Simulation summary

According to r²SCAN+U, AgCr₃O₈ (silver chromium oxide) in C2/m, #12 has a net magnetic moment μ of 0.00 μB per atom. According to HSE06, CaY₂O₄ (calcium yttrium oxide) in Fd3̄m, #227 has a net magnetic moment μ of 0.00 μB per atom. At the HSE06 level, sodium disilicate in Ccc2, #37 shows a net magnetic moment μ of 0.00 μB per atom. According to HSE06, Al₂MoO₆ (aluminum molybdenum oxide) in P4₂/mnm, #136 has a net magnetic moment μ of 0.00 μB per atom. According to r²SCAN, Sc₅Si₆ (scandium silicide) in Cmmm, #65 has a net magnetic moment μ of 0.00 μB per atom. At the r²SCAN level, γ-TiH in P42/mmc shows a net magnetic moment μ of 0.00 μB per atom. According to HSE06+D3, InSiS3 in R-3 has a net magnetic moment μ of 0.00 μB per atom. At the r²SCAN level, Sc₂GeTe₄ in R3̄m, #166 shows a net magnetic moment μ of 0.00 μB per atom. At the r²SCAN+U level, MgCrSi4O10 in P4/ncc (remark: the magnetic order is undecided) shows a net magnetic moment μ of 0.00 μB per atom. At the r²SCAN level, triiron boride in Cmcm, #63 shows a net magnetic moment μ of 1.81 μB per atom. According to r²SCANh, MgBeSn₂P₄ (magnesium beryllium tin phosphide) in I4̄, #82 has a net magnetic moment μ of 0.00 μB per atom. At the r²SCAN+rVV10 level, Cd₂GeTe₄ in I4̄, #82 shows a net magnetic moment μ of 0.00 μB per atom. At the HSE06 level, chalcopyrite magnesium germanium arsenide shows a net magnetic moment μ of 0.00 μB per atom. At the r²SCAN level, ScAgGe (scandium silver germanide) in P6̄2m, #189 shows a net magnetic moment μ of 0.00 μB per atom. At the r²SCAN level, Sr₂CuGaO₃S in P4/nmm, #129 shows a net magnetic moment μ of 0.00 μB per atom. According to r²SCAN, CsTm₂Cu₃Se₅ (cesium thulium copper selenide) in Cmcm, #63 (remark: 4f moments left out) has a net magnetic moment μ of 0.00 μB per atom.